Fe2Ni5Pd4Pt (Pm), (001) biaxial strain, ε = +2.25% by EAM (force field) => atomic volume 13 Å³/atom
ordered La2Ni3PtSi0.5Ge3.5 (I-42m) by SG4 => atomic volume 17 Å³/atom